DFT results

According to r2SCAN, wurtzite GeC (space group P63mc) (started as wurtzite) has a formation energy of 0.32 eV per atom.
According to r2SCAN+rVV10, PdNiCoIrSi8 (space group #160) has a formation energy of -0.38 eV per atom.
According to PBE+U, Co2AuNaO3 (space group #19) has a formation energy of -1.07 eV per atom.
At the r2SCAN level, Y2GeSiO7 (space group #8) shows a formation energy of -3.17 eV per atom.
According to PBEsol, beta-In2CdSe4 (space group #82) has a formation energy of -0.54 eV per atom.
At the r2SCAN+rVV10 level, InS (space group P63/mmc) (started as wurtzite) shows a formation energy of -0.48 eV per atom. Measurements on InS (Pnnm) find a formation enthalpy of -138.1 kJ/mol, or -0.7157 eV/atom (298.15 K).
At the MACE-MPA-0+D3(BJ) (machine-learned potential) level, BaAl2HfO6 (space group Imm2) shows a formation energy of -3.17 eV per atom.
According to PBE, NiPtFe2 (space group #10) has a formation energy of -0.08 eV per atom.
At the r2SCAN level, Mo3SnTe8 (space group #6) (remark: doubtful: it includes the strain energy of another functional's geometry) shows a formation energy of -0.12 eV per atom.
At the LDA level, InGa2P2Bi (space group P3m1) shows a formation energy of -0.15 eV per atom.
At the LDA level, NbTaLiKSe6 (space group #146) (remark: doubtful: it includes the strain energy of another functional's geometry) shows a formation energy of -0.80 eV per atom.
At the SevenNet-0 (machine-learned potential) level, MnIrCoNi5 (space group Pmmm) shows a formation energy of 0.00 eV per atom.
According to SevenNet-l3i5 (machine-learned potential), Ni5Lu (space group #191) has a formation energy of -0.36 eV per atom.
At the PBE+D3(BJ) level, AlGaIn2N4 (space group #156) (30% unlike-species pairs, P3m1 ordering) (remark: doubtful: it includes the strain energy of another functional's geometry) shows a formation energy of -0.42 eV per atom.
According to r2SCAN+rVV10, Ba2TiZrO6 (space group P4/mmm) (remark: doubtful: it includes the strain energy of another functional's geometry) has a formation energy of -3.61 eV per atom.
At the PBE level, Ge7Si (space group #38) shows a formation energy of 0.01 eV per atom.
At the PBE level, Si2CO6 (space group #5) (remark: doubtful: it includes the strain energy of another functional's geometry) shows a formation energy of -2.04 eV per atom.
At the PBE level, Sn2GeP4 (space group #11) shows a formation energy of 0.24 eV per atom.
At the PBE level, LuYO3 (space group #155) shows a formation energy of -3.53 eV per atom.
At the LDA level, WTiN2 (space group #166) (remark: doubtful: it includes the strain energy of another functional's geometry) shows a formation energy of -1.24 eV per atom.
At the SevenNet-0 (machine-learned potential) level, Pt4GeSi3 (space group #26) shows a formation energy of -0.63 eV per atom.
According to PET-OMAD-S (machine-learned potential), BeCdNCl (space group P3m1) has a formation energy of -0.34 eV per atom.
According to PET-OMAD-S (machine-learned potential), CuSe (space group #194) (remark: doubtful: it includes the strain energy of another functional's geometry) has a formation energy of -0.10 eV per atom. When CuSe (α, P63/mmc) is measured, the formation enthalpy is -0.205 eV/atom (298.15 K, direct synthesis calorimetry).
At the AM05 level, NbHf2TiO8 (space group #47) (remark: doubtful: it includes the strain energy of another functional's geometry) shows a formation energy of -3.05 eV per atom.